Simulation summary

AuMgRbTe2 (I-4m2) was studied in TM (remark: doubtful), where its hole effective mass (harmonic mean over directions) equals 0.789 m0.
Within PBEsol, V2MnBaAgNaO8 (P3m1) (remark: doubtful) is found to have a hole effective mass (harmonic mean over directions) of 4.530 m0.
Cs2Na2HfS4 (C222) was studied in AM05, where its hole effective mass (harmonic mean over directions) equals 1.918 m0.
PdBaS2 (Cmcm) (under biaxial strain of -1% in the (001) plane) was studied in HSE06 (remark: doubtful), where its hole effective mass (harmonic mean over directions) equals 1.563 m0.